Simulation summary

HSE06+rVV10 on r2SCAN+rVV10 geometries gives one Cr atom on free-standing pristine monolayer h-BN, at 2% biaxial tension (remark: the same calculation in r2SCAN+rVV10 missed its lab check) an Eb at the lowest-energy site, relative to the free atom (positive = bound) of 0.20 eV and a saddle-point energy for passing through, measured from the free-atom limit of 5.78 eV.

r2SCAN ΔSCF on r2SCAN+rVV10 geometries predicts that a surface Ta atom (bonded to 10 Ta, and to Cl of the adsorbate; level with the adsorbate-free surface's top heavy atom; one of 6 alike) beside intact adsorbed HfCl4 on Ta(110) (clean surface) (adsorption density 0.81 nm⁻²) (remark: its lab check passed, but had no case like this; partly dissociated, with a bond stretched by over 18%) has a Ta 4f7/2 binding energy (referenced to the Fermi level, calibrated to one measured line) of 22.11 eV, a ΔBE(Ta 4f7/2) vs. the substrate peak of 0.55 eV, a Ta 4f7/2 core-level shift excluding final-state screening, relative to the same line of the substrate of 0.69 eV and a final-state term of ΔEB(Ta 4f7/2) relative to the substrate peak of -0.14 eV.

PBE0-D3(BJ)/SMD//B3LYP-D4 gives the aqueous cleavage of the Ta-O bond of TaO(OH)2-OTaO(OH)2 (a cluster model of Ta2O5) by OH⁻ (3 further explicit waters, etchant at 1 mol/L, hydrolysis) (remark: this method missed its lab check; the metal has fewer neighbors than in many solids, so may react far more easily than its film; the metal may hold too few waters; ωB97M-V's barriers on metals are below measured ones; forms with a further bridge, which can be much lower, were left out) a maximum Gibbs energy rise from the reactants or any minimum to a later transition state at 25 °C of 49.6 kJ/mol and a log10 of the Eyring rate constant per bond (s⁻¹) at 25 °C and 1 M etchant of 4.1.

r2SCAN+rVV10 gives the band of the Si-H stretch of SiH bonded to Ge and two Si (one mode per cell) beside the reacting site before the step GeH4(g) → GeH3* + H* (at two bonded surface atoms (bare Ge and bare Ge)) on otherwise H-saturated Si(110) surface (1.3 nm² supercell) (remark: not checked against measurements) an infrared intensity per cell for polarization perpendicular to the surface of 10 km/mol.

r2SCAN+rVV10 predicts that the band of the antisymmetric Hf-Cl stretch of Cl bonded to Hf (2 modes per cell) at the reacting site after the step O-H* + HfCl4 → O-HfCl3* + HCl on β-Si₃N₄(0001) surface terminated with 6.0 OH and 6.0 NH per nm² (1.5 nm² supercell) (remark: the product may have lower forms; less sure, as it couples to atoms that were held) has a relative contribution of the named vibration to the band of 79 %.

r2SCAN on r2SCAN+rVV10 geometries gives a Pbcn Hf₀.₅Zr₀.₅O₂ (101) slab in vacuum (8 cation layers) (indices defined for lattice constants 4.9, 5.7, 5.2 Å, hafnium and zirconium occupying alternate planes, double-sided adsorption with 2 H₂O per side in a 41 Å² cell) (remark: not checked against measurements; it may have no barrier to the lower form; only metastable) a relative energy ΔE taking the bulk m-phase (P21/c) and isolated H₂O at 0 K as zero of 196.5 meV per cation.

HSE predicts that a substitutional Cr impurity at the Al site in InAl₃As₄ [P4̄3m] (ordered alloy) (remark: this method missed its lab check on levels) has a photoluminescence linewidth at 300 K for recombination of a conduction-band electron with the defect in charge state 0 of 0.24 eV.

HSE06 on r2SCAN geometries gives a Ga atom (bonded to 4 O at 1.79 to 1.88 Å) in amorphous In-Ga oxide (In:Ga = 1:5) (defect-free, quenched sample 6) (remark: such values missed their lab check; a learned potential made the glass) a ⁷¹Ga QCC (C_Q) of -15.4 MHz.

r2SCAN molecular dynamics gives a recoiling C atom in SiC [P6₃mc] (4H polytype, single trajectory of a 97.2 eV PKA on one of the inequivalent sites, coordinated by 4 Si, 192-atom supercell at 0 K, recoil direction about 3° from [0001] and 68° from the direction to a bonded neighbor, impact parameter 0.2 Å with the Si atom 3.1 Å ahead) a residual C vacancy count of 1, a residual Si vacancy count of 0.00, a final N_int + N_off-site + N_antisite of 3, a like-atom replacement count of 1 and a final displacement of the primary knock-on atom of 3.0 Å.

r2SCAN+rVV10 gives the reaction O-H* + HfCl4 → O-HfCl3* + HCl (first ligand exchange) on hydroxylated m-HfO₂(1̄11) (2.3 terminal OH nm⁻², 2.3 bridging OH nm⁻²) (surface cell area 1.31 nm²) (remark: not checked against measurements; other bonds change too) an adsorption energy prior to reaction, negative for binding of -3.01 eV.

RPBE//rev-vdW-DF2 predicts that Cu(cyclo[CCHCHCHCH]) adsorbed on Al/Cu-terminated η2-CuAl(001) (axes b < c < a) (remark: the same calculation in rev-vdW-DF2 missed its lab check) has a formation energy relative to Cu(s), CH₄(g) and H₂(g) of 6.86 eV.

HSE06 on r2SCAN geometries gives an O atom (bonded to 3 In; 2.88 Å from the defect) at an O vacancy with one H 2.5 Å away (charge -1; as H on metal; the missing O was bonded to 4 In; the metals nearest to the vacant site are In at 1.9 Å, In at 2.0 Å, In at 2.0 Å, In at 2.4 Å and In at 3.7 Å) in amorphous In-Ga-Zn oxide (In:Ga:Zn = 4:1:1) (remark: such values missed their lab check; a learned potential made the glass; the structure isn't a minimum in HSE06; it may ionize in a larger cell; metals trap two of the electrons, and in HSE06 such forms are almost never as stable as charge +1; includes a lasting rearrangement of the glass) a C_Q (e²qQ/h) of ¹⁷O of 5.87 MHz.

RPBE//rev-vdW-DF2 gives the reaction IrCl(CO)3* + Al* → Ir(CO)3* + AlCl* on Al/Ir-terminated IrAl(110) precovered with 3.9 Al per nm² (1.02 nm² surface supercell) (remark: an adsorbed state may be short-lived; it may split as it lands; only an estimate, as no saddle converged; the top lies below the separated reactants or products) an energy barrier measured from the isolated adsorbed reactants of -0.28 eV.

RPBE on rescaled r2SCAN geometries gives a free-standing 0.45 nm thick (001) film of Cu3Al [Pmmn] (with the a axis shorter than b, 4 atomic layers, both faces Al/Cu-terminated and cut 0.77 Å above the next Cu layer) a density of states at the Fermi level of 0.433 states/(eV atom).

harmonic transition-state theory on r2SCAN+rVV10//rev-vdW-DF2 gives the Br-loss step SiH₂Br₂* → SiH₂Br* + Br* on the ScSi(010) slab (Sc/Si-terminated, bulk cell edges c < a < b) (remark: the same calculation in rev-vdW-DF2 missed its lab check on barriers; it probably has a faster way to split; no saddle was found on the path) a log10 of the fraction of gas-phase collisions with the surface that lead to reaction at 300 °C of 0.0.

r2SCAN-D4//ωB97X-D3(BJ) gives the gas-phase reaction MoH2Cp2 + Si(OCH3)(OSiH3)3 → MoH(CH3O)Cp2 + SiH(OSiH3)3 (second reactant: a molecular model of a methoxy group; surface modeled: silica) (remark: not checked against measurements) an enthalpic barrier at 298 K from infinitely separated reactants along the singlet reaction path of 169.9 kJ/mol.

rev-vdW-DF2 predicts that atomic H adsorbed on Mo(321) precovered with 1.2 ethylbenzene per nm² (1.67 nm² cell, PhEt: ethylbenzene) (remark: this method missed its lab check on clean surfaces; the clean surface's cell may differ in width) has an E_ads − E_ads(clean surface), positive if weaker of -0.02 eV.

ωB97X-D3(BJ) predicts that the gas-phase PtF₆ + BCl₃ ligand-exchange product complex before dissociation into PtClF₅ and BCl₂F (on the triplet surface) has a r(B–F) for the bond made in the reaction of 1.33 Å and a B-F Mayer bond order (bond formed by the reaction) of 1.26.

ωB97M-V/SMD//B3LYP-D4 with 12 explicit outer waters gives [Bi(C₂H₃N₃)(H₂O)₇]^3+ + C₂H₃N₃ <=> [Bi(C₂H₃N₃)₂(H₂O)₆]^3+ + H₂O (aqueous) (ligand, in any protonation state: 1,2,4-triazole) (remark: this method missed its lab check; the method's mean absolute error on like measurements is 2.5 log units) a log stability constant (log₁₀ K) at 25 °C of 1.5 and a ΔG°_rxn(25 °C) of -8.5 kJ/mol.

harmonic transition-state theory on optB88-vdW//rev-vdW-DF2 gives the decomposition of SiHCl₃* to SiHCl₂* + Cl* over Ni/Si-terminated NiSi(111) in the presence of coadsorbed CO (8.6 nm⁻²) (1.16 nm² surface supercell) (remark: the same calculation in rev-vdW-DF2 missed its lab check on clean surfaces' barriers; the surface itself rearranges; the barrier may be too high, as the path starts above the reactants' lowest state; the layer rearranges into a higher form than its reference, and a lower one may exist; further bonds break past the saddle) a base-10 logarithm of the forward reaction rate constant in s⁻¹ at 200 °C of -12.9, a base-10 logarithm of the forward reaction rate constant in s⁻¹ at 300 °C of -8.4 and a base-10 logarithm of the forward reaction rate constant in s⁻¹ at 400 °C of -5.3.

r2SCAN on r2SCAN+rVV10 geometries predicts that a C atom (in C3H9Si; bonded to 3 H and Si; one of 3 alike) of the adsorbed product of the step O-H* + SiMe3(NMe2) → O-SiMe3* + HNMe2 on OH-terminated α-Al₂O₃(0001) with terminal and bridging OH densities of 5.1 and 5.1 nm⁻², respectively (adsorption density 0.73 nm⁻²) (remark: the product may have lower forms) has a Bader atomic charge q(C) in the electronic ground state of -0.74 e, a Bader charge of C with the core hole (hole charge included) of -1.39 e, a change in adsorbate Bader electron population from the ground state to the core-hole state (overestimates electron transfer) of 0.07 and an initial-state C 1s CLS range over like atoms (max − min) of 0.41 eV.

r2SCAN on HSE06 geometries gives a substitutional Sn impurity at the Hf site in HfSiO₄ [I4₁/amd] (charge +1, spin 1/2, about C1 symmetry, nucleus: O with 1 Si at 1.60 Å and 2 Hf at 2.11 to 2.26 Å, 2.63 Å from the atom with the most spin) a nuclear quadrupole coupling constant of ¹⁷O of -2.19 MHz and a spin density integrated over the atom's Voronoi cell of 0.037 electrons.

r2SCAN on r2SCAN+rVV10 geometries predicts that a Sn atom (bonded to 4 N, and to N of the surface) of intact adsorbed Sn(NMe2)4 on bare cubic TaN(100), distorted (coverage 0.65 per nm²) (remark: the thin slab distorts; the surface is metastable, as it has a lower form; at best metastable, as a reacted form is lower) has a Bader atomic charge q(Sn) in the electronic ground state of 2.02 e, a Bader charge of Sn with the core hole (hole charge included) of 2.03 e and a change in adsorbate Bader electron population from the ground state to the core-hole state (overestimates electron transfer) of 0.93.

r²SCAN gives diffusion of the interstitial C along the coincidence interface of Si-terminated CoSi2(111) with Si-terminated 3C-SiC(111) (9:13 coincidence cell, rotation angle 13.9°, SiC strained by 1.5% and 1.5%) (remark: this method missed its lab check; an idealized interface) a ΔEm ([1̄01]) of 3.10 eV and a ΔEm ([12̄1]) of 3.10 eV.